InGa3Al3As7 [R3m] by r2SCAN -> calculated density 4.673 g/cc, mean nearest-neighbour distance 2.465 Å, cell parameter a 4.053 Å, length of lattice vector c 69.66 Å, mean As-site bond distance (CN = 4) 2.485 Å
MgGa2HfN4 [P2/m, no. 10] by PBEsol -> CBM effective mass 0.42 m_e
PdO2F2 [P-1], at 0.5 GPa by DD-RSH-CAM -> calculated smallest valence-to-conduction band gap at the same k-point 3.277 eV
Mg2In4AlZnSn4 [I222, no. 23], under biaxial strain of -1% in the (010) plane by r2SCAN -> average DOS within approximately ±0.4 eV of the Fermi level 0.337 states/eV per atom, ⟨σ∥⟩ (tension positive) -1.024 GPa
InGa2NAs2 [P3m1, no. 156] by PET-OMat-S (machine-learned potential) -> G_VRH 17.16 GPa, Hill-averaged Young's modulus 47.16 GPa, elastic modulus C11 74.04 GPa, elastic modulus C12 59.51 GPa, elastic modulus C13 40.72 GPa, elastic modulus C33 143.5 GPa
HfNb2Pd15Si3 [Cmmm, no. 65] by HSE06 -> calculated band gap 0.00 eV
NaCuSe [P63/mmc, no. 194] by LDA (remark: without LO-TO splitting) -> top zone-centre optical mode 227 cm-1
Cu2ZnSiS4 [Pmn21, no. 31], uniaxial strain ε = -0.75% along [001] by HSE06 -> longest Zn bond length in the first coordination shell 2.381 Å